## Mg6Y2Zr (P6/mmm), neutral magnesium monovacancy, 27-atom cell, from the pure elements
MS-B86bl results
remark: doubtful: it includes the strain energy of another functional's geometry
energy of formation: 1.29 eV

## Mg4Zn3 (R-3), neutral zinc monovacancy, 28-atom cell, Zn-rich
r2SCAN+rVV10 results
energy of formation: 0.42 eV

## SrPb2Te3 (P-3m1), neutral antisite strontium on the lead sublattice, 24-atom cell, from the pure elements
MACE-MPA-0 (machine-learned potential) results
energy of formation: -2.71 eV

## In2GaBP4 (Pm), neutral antisite gallium on the indium sublattice (site 1 of 2), 32-atom cell, from the pure elements
MS1 results
remark: doubtful: it includes the strain energy of another functional's geometry
energy of formation: -0.67 eV

## NiCuAl4 (P-3m1), neutral copper monovacancy, 24-atom cell, from the pure elements
LAK results
remark: doubtful: it includes the strain energy of another functional's geometry
energy of formation: 1.02 eV

## TiFeSi (Pnma), neutral iron monovacancy, 24-atom cell, from the pure elements
HSE06 results
remark: doubtful: it includes the strain energy of another functional's geometry
energy of formation: 1.53 eV

## Sc3Au2CuZn3 (P31m), neutral antisite scandium on the gold sublattice, 27-atom cell, from the pure elements
r2SCAN+SOC results
remark: doubtful: it includes the strain energy of another functional's geometry
energy of formation: 3.04 eV

## CdGa2SiO6 (P-3m1), neutral Ga vacancy, 40-atom cell, from the pure elements
HSE06 results
remark: doubtful: it includes the strain energy of another functional's geometry
energy of formation: 9.47 eV

## Ga2Al4P3Sb3 (P-4m2), neutral aluminum monovacancy (site 1 of 2), 24-atom cell, from the pure elements
r2SCAN results
energy of formation: 3.29 eV

## Hf2InTe4 (P2/m), neutral antisite indium on the hafnium sublattice (site 2 of 2), 28-atom cell, from the pure elements
BLYP results
remark: doubtful: it includes the strain energy of another functional's geometry
energy of formation: 1.61 eV

## TaVO5 (P4/nmm), neutral vanadium monovacancy, 28-atom cell, from the pure elements
r2SCAN results
remark: doubtful: it includes the strain energy of another functional's geometry
energy of formation: 16.68 eV

## YZnGa5 (P4/mmm), neutral Zn vacancy, 28-atom cell, from the pure elements
PET-OMAD-S (machine-learned potential) results
energy of formation: -0.02 eV

## Ti2W4CN5 (P3m1), neutral tungsten monovacancy (site 3 of 4), 48-atom cell, from the pure elements
HSE06 results
remark: doubtful: it includes the strain energy of another functional's geometry
energy of formation: 0.02 eV

## In4Ga3N7 (R3m), neutral copper interstitial defect, 42-atom cell, from the pure elements
r2SCAN results
energy of formation: 3.26 eV

## NiCuC4N4, neutral antisite carbon on the nitrogen sublattice in a sheet, 20-atom cell, from the pure elements
MS-B86bl results
remark: doubtful: it includes the strain energy of another functional's geometry
energy of formation: 3.71 eV

## Co3Pt5 (Cmmm), neutral cobalt monovacancy (next to 2 Co and 10 Pt), 32-atom cell, Co-rich
r2SCAN results
remark: doubtful
energy of formation: 1.32 eV